Simulation summary

Task: estimate the detailed balance with unit sticking on RPBE//rev-vdW-DF2 result for NbI<sub>4</sub>/NbSi<sub>2</sub>(10-12) (Si-terminated) (remark: the same calculation in rev-vdW-DF2 missed its lab check on binding energies; the surface itself rearranges).
Answer: log10 of the desorption rate constant in s⁻¹ at 200 °C -2.9, log10 of the desorption rate constant in s⁻¹ at 300 °C 0.8 and log10 of the desorption rate constant in s⁻¹ at 400 °C 3.4

Q: What does DD-PBE0 on HSE06 geometries give for the point defect H<sub>i</sub> in alpha-Al<sub>2</sub>O<sub>3</sub> [No. 167] (charge 0, spin 1/2, about S6 symmetry, nucleus: Al with 6 O at 1.85 to 1.97 Å, 3.66 Å from the atom with the most spin, mean of 6 alike) (remark: this charge is never the stable one; the isotropic part lacks core polarization)?
A: The ²⁷Al isotropic hyperfine coupling constant is 4.37 MHz and the axial hyperfine coupling constant b of ²⁷Al with A∥ = a + 2b is 0.65 MHz.

Q: What does optB88-vdW//rev-vdW-DF2 give for the dissociation of adsorbed CH<sub>3</sub>CH into adsorbed CH<sub>3</sub> and CH on the Si-terminated (112) surface of tetragonal MoSi<sub>2</sub> (remark: not checked against measurements; the surface itself rearranges)?
A: The energy of reaction with all species adsorbed separately is -0.77 eV.

Q: What does r²SCAN give for an In atom (neighbours O at 2.01, 2.04, 2.09 and 2.10 Å; nearest metal In at 3.16 Å; 2.5 Å from the defect) at interstitial H (charge +1; as a hydroxyl; nearest metals In at 2.5 Å, In at 2.7 Å, In at 2.8 Å, In at 2.8 Å and In at 2.9 Å) in amorphous In-Zn mixed oxide with a molar In-to-Zn ratio of 5:1 (remark: such values missed their lab check, which had only other elements; a learned potential made the glass)?
A: The quadrupole coupling constant C_Q of ¹¹⁵In is -213 MHz and the EFG tensor asymmetry is 0.33.

Task: estimate the RPBE on rescaled r2SCAN geometries result for a suspended (111)-oriented film, 0.74 nm in thickness, of cubic NiAl [No. 221] (9 atomic layers, both faces Al-terminated, with 7.1 O atoms/nm² adsorbed in an ordered layer on the top face) (remark: this method missed its lab check on elements' work functions).
Answer: mean work function φ (upper and lower surfaces) 3.92 eV

Task: estimate the RPBE//rev-vdW-DF2 result for SiI<sub>3</sub>OC(CH<sub>3</sub>)(CHC(CH<sub>3</sub>)(O))(ads) → SiI<sub>2</sub>OC(CH<sub>3</sub>)(CHC(CH<sub>3</sub>)(O))(ads) + I(ads) on NiSi<sub>2</sub>(111) (Si-terminated) (remark: not checked against measurements; a lower, chelated state may have been missed).
Answer: energy of reaction with all species adsorbed separately -0.93 eV

Q: What does PBE0-D3(BJ) give for the gas-phase reaction Mo(NtBu)2(OtBu)2 → Mo(NtBu)2(OtBu) + OtBu (remark: not checked against measurements)?
A: The DH_298 (bond dissociation enthalpy) is 385.9 kJ/mol and the reaction entropy ΔS<sub>r</sub> (298 K, 1 bar) is 232 J/(mol K).

Task: estimate the r²SCAN result for near-interface H interstitial in the m-HfO<sub>2</sub>(001)/a-SiO<sub>2</sub> stack (3.4 Å into the amorphous SiO2 from interface 2, bonded to 1 O at charge +1, bonded to 1 Si at charge -1) (remark: one site in one model; one charge is only metastable; its depth differs with its charge; the same calculation in HSE06 missed its lab check).
Answer: defect level (+1/0) measured from the valence band edge of monoclinic HfO<sub>2</sub> 4.66 eV

Task: estimate the CCSD(T)//ωB97X-D3(BJ) result for the reaction CH<sub>2</sub>CN(g) + e⁻ → CN⁻(g) + CH<sub>2</sub>⁺(g) + e⁻ (parent molecule: cyanomethyl radical) (remark: not checked against measurements).
Answer: thermochemical threshold at 0 K 12.29 eV

Q: What does HSE06 give for the (B<sub>Si</sub> + Al<sub>Si</sub>) complex in Si (charge -1, spin 1/2, about C3v symmetry, nucleus: B with 3 Si at 2.04 Å and 1 Al at 2.28 Å, part of the defect and with the most spin) (remark: probably depends on the cell's size; in a test radical the isotropic part was over 25% off the all-electron value)?
A: The smallest-magnitude ¹¹B A-tensor principal component is 2.12 MHz, the intermediate-magnitude principal value of the ¹¹B hyperfine tensor is 2.12 MHz, the principal ¹¹B hyperfine coupling constant with the largest absolute value is 48.5 MHz and the part of the ¹¹B hyperfine constant a<sub>iso</sub> due to core-electron spin polarization is -20.9 MHz.

Task: estimate the r²SCAN result for the 3C polytype of SiC (F-43m) with aluminum substituting for 3.12% of the silicon at a dopant density of 1.5×10²¹ cm⁻³ (periodic array of neutral dopants, at the undoped r2SCAN lattice, no spin-orbit coupling) (remark: not checked against measurements).
Answer: root-mean-square matrix element for hole scattering by dopants, multiplied by the cell volume, at wavevector transfer 0.72 Å⁻¹ and 0.16 eV from the band edge 30 eV Å³

Task: estimate the PBEsol (partly with r2SCAN force constants) + T-matrix and Boltzmann transport result for the point defect C<sub>O</sub> in monoclinic HfO<sub>2</sub> (threefold O site, charge +4, C relaxed off the site, like an interstitial beside a vacancy, no free-carrier scattering, 1e20 defects/cm³, averaged over directions) (remark: the same calculation in r2SCAN missed its lab check on dopants that give free carriers; the defect's scattering is probably a little low; the host's anharmonic force constants fit less well than usual).
Answer: lattice thermal conductivity at 300 K with defect scattering from force-constant changes only 8.83 W/m·K

Task: estimate the r²SCAN result for a Pt vacancy in a stack of monoclinic HfO2(010) between Pt(111) electrodes (in the electrode's outer plane at interface 1, at a site bonded to 1 O + 9 Pt, 9.4×10¹³ per cm²) (remark: one site in one model).
Answer: shortest distance across the vacancy, Pt-Pt 2.67 Å

Q: What does r²SCAN give for a Hf atom (bonded to 7 O at 2.01 to 2.30 Å; 5.5 Å into the monoclinic HfO2(001) from the electrode's outer plane) in a stack of m-HfO<sub>2</sub>(001) with TiN(111) top and bottom electrodes (remark: one small model of the interface)?
A: The q<sub>Bader</sub>(Hf) in the ground state is 2.71 e.

Q: What does RPBE//rev-vdW-DF2 give for Ru(acac)3 adsorbed on Ru(0001) precovered with 1.3 acac per nm² (1.59 nm² cell, acac: acetylacetonate) (remark: the same calculation in rev-vdW-DF2 missed its lab check on clean surfaces)?
A: The E<sub>ad</sub> (negative = bound) is 2.32 eV and the shift in adsorption energy vs. the clean surface (positive if weaker) is 1.27 eV.

Q: What does ωB97M(2)//ωB97M-V give for the gas-phase reaction Si2H6 → SiH4 + SiH2 (remark: the same calculation in ωB97M-V missed its lab check on main-group barriers; the saddle lies below the separated products)?
A: The activation enthalpy at 298 K (one step) is 181.2 kJ/mol.

Q: What does rev-vdW-DF2 give for nickel cluster (n = 3) on a bare AlN(10-10) substrate (lowest form found, unreacted with the surface) (remark: the same calculation in r2SCAN+rVV10 missed its lab check; a cluster changed between flat and heaped in this method; the heaped form may be barely stable, or a saddle)?
A: The average adatom–adatom binding energy per atom of the cluster, isolated-adatom reference (positive = attractive) is 0.81 eV, the energy cost of splitting off one atom as an isolated adatom is 1.14 eV and the formation energy per atom relative to the bulk metal is 1.21 eV.

Q: What does r2SCAN-D4/SMD//B3LYP-D4 give for the aqueous cleavage of the Si-C bond of Si(OH)3-CH2SiH3 (a cluster model of SiC or SiCO) by two HF (3 further explicit waters, etchant at 1 mol/L, its parts already together, associative path) (remark: this method missed its lab check)?
A: The G(reactant complex) − G(separated reactants) at 25 °C is 11.4 kJ/mol, the activation free energy from the separated reactants to the first transition state (Si–F bond formation) at 25 °C is 61.9 kJ/mol, the Gibbs free energy of the intermediate (adduct) relative to the separated reactants at 25 °C is 49.5 kJ/mol, the G<sub>rel</sub>(TS2) at 25 °C (Si–C bond rupture and H transfer, separated reactants = 0) is 147.3 kJ/mol and the Gibbs energy ΔG of the post-reactive complex relative to the reactants at infinite separation (25 °C) is -85.1 kJ/mol.

Q: What does PBEsol on r2SCAN geometries give for interstitial Ga in amorphous SiO<sub>2</sub> (charge +1, mean over cells) (remark: the same calculation in r2SCAN missed its lab check; a learned potential made the glass)?
A: The activation barrier for moving 10 Å from the ground-state site is 0.52 eV.

Task: estimate the r²SCAN result for Mg-substituted polar orthorhombic HfO<sub>2</sub> with Mg on 3.12% of cation sites and 1.56% of the O sites vacant to compensate it ((111) film at +2% biaxial strain, one quasi-random Hf31MgO63 cell) (remark: not checked against measurements).
Answer: a lattice parameter 5.295 Å, cell parameter b 5.072 Å and c-axis lattice parameter 5.098 Å

Task: estimate the r2SCAN ΔSCF on r2SCAN+rVV10 geometries result for a Si atom (in SiH3; bonded to 3 H, and to O of the surface) of the adsorbed product of the step O-H* + SiH3(NiPr2) → O-SiH3* + HNiPr2 on Ge(100)-(2×1) slab with one OH at the same end of every dimer in a row and one H at the opposite end (coverage 0.78 per nm²) (remark: its lab check passed, but had no case like this; the product may have lower forms).
Answer: Si 2p3/2 XPS binding energy referred to the vacuum level of the surface before adsorption and calibrated to a single measured peak 105.66 eV

Task: estimate the r²SCAN result for interstitial Ru in amorphous Ni<sub>55</sub>W<sub>45</sub> (relaxed from the largest voids, mean over sites) (remark: a learned potential made the glass).
Answer: net atomic charge of Ru at its resting site from Bader analysis -0.47 e, volume assigned to ruthenium at rest by Bader partitioning of the charge density 15.6 Å³, magnetic moment of Ru at rest 0.0 μB and d<sub>min</sub>(Ru–X) at rest, X = any neighbouring atom 2.49 Å

Task: estimate the r²SCAN result for an In atom (neighbours O at 2.12, 2.19, 2.20 and 2.33 Å; nearest metal Ga at 3.12 Å; 1.99 Å from the defect) with the most spin in its sphere at an O vacancy (charge +1; the missing O was bonded to 2 In and 1 Ga; nearest metals In at 2.0 Å, In at 3.0 Å, Ga at 3.1 Å, Ga at 3.2 Å and Ga at 3.3 Å) in amorphous In-Ga oxide (In:Ga = 1:1) (remark: a learned potential made the glass; this form is never the stable one in HSE06).
Answer: l = 0 component of the spin population in the atom's PAW augmentation sphere 0.230 electrons, atomic p spin population (PAW sphere) 0.096 electrons and d-orbital spin population in the atom's PAW sphere -0.004 electrons

Q: What does ωB97M-V/SMD//B3LYP-D4 give for the second intermediate in the aqueous cleavage of the Ge-Si bond of GeH2(OH)-SiH3 (a cluster model of SiGe) by OH⁻ (3 further explicit waters, etchant at 1 mol/L, associative path; at this point: with the bond broken and a new group on the center)?
A: The IAO-derived charge of the germanium center is 1.16 e and the q<sub>IAO</sub>(leaving Si) is -0.29 e.